## GaAsO4 (gallium arsenate) (C222_1), (110)-oriented surface, 10.0 Å film
DFT (r2SCAN) results
electron affinity: 4.68 eV

## KHBr2 (I4/mcm), S substituting for Br, 1 in 16
hybrid DFT (HSE06) results
calculated widest gap near the Fermi level: 3.611 eV
calculated gap between filled and empty levels: 1.379 eV
net spin moment of the cell: 1 μB
largest spin moment on one atom: 0.176 μB

## In4AlN3P2(11-20) (R3m), 7.3 Å film
hybrid DFT (HSE06) results
ionization energy: 5.51 eV

## CaIr2GaSi, thin (100)-oriented layer, about 8 Å thick (on the ordered crystal's own axes), with Sr for the outermost Ca
DFT-PBEsol results
work function: 3.89 eV

## CdI2 (cadmium iodide), silver substitutional on cadmium (Ag_Cd) in a sheet, 1 in 12
DFT (r2SCAN) results
lattice constant a: 4.280 Å
height between the outermost atoms: 3.439 Å
mean distance from the doped site to its 6 nearest neighbours: 2.980 Å
change in area per atom: -0.364 %

## CaBiSbO6 (P312)
DFT (LDA) results
formation energy: -1.82 eV per atom

## ordered Sc0.375In0.375Al0.25N (P3m1), neutral oxygen interstitial defect (O_i), 32-atom cell, from the pure elements
MACE-MPA-0 (machine-learned potential) results
formation energy: 0.15 eV

## Pt5Ag7 (Pm), neutral oxygen interstitial defect (O_i), 36-atom cell
DFT (r2SCAN) results
density of states within about 0.4 eV of the Fermi level: 0.449 states/eV per atom

## ordered W0.75Mo0.25(100) (I4/mmm), 11.1 Å film
DFT (r2SCAN) results
surface energy: 3.43 J/m²

## Ru2NiAl2 (I4mm)
DFT (r2SCAN) results
density of states within about 0.2 eV of the Fermi level: 0.979 states/eV per atom

## LuPb2(101) (I4/mmm), 3.6 Å film
DFT-PBEsol results
density of states within about 0.2 eV of the Fermi level: 0.724 states/eV per atom

## Ca4Fe4P4C3N (I4mm)
r2SCAN+rVV10 results
density of states within about 0.4 eV of the Fermi level: 0.332 states/eV per atom
spin polarisation near the Fermi level: -13.04 %
largest spin moment on one atom: 1.912 μB
energy of mixing from CaFePN and CaFePC in the P4/nmm structure: -9.003 meV/atom

## Ag2Sn (P-62m), lead substitutional on silver (Pb_Ag) (13-fold site), 1 in 18
r2SCAN+SOC results
remark: doubtful: it includes the strain energy of another functional's geometry
substitution energy: 0.53 eV

## ordered In0.5Ga0.5S0.25Se0.75 (P3m1)
SevenNet-0+D3(BJ) (machine-learned potential) results
formation energy: -0.55 eV per atom

## La5Ag3 (P4/mmm)
DFT-PBEsol results
bulk modulus: 37 GPa

## Nb5Ir4Rh (P4/mmm), palladium substitutional on rhodium (Pd_Rh), 1 in 4
r2SCAN+SOC results
remark: doubtful: it includes the strain energy of another functional's geometry
substitution energy: 0.23 eV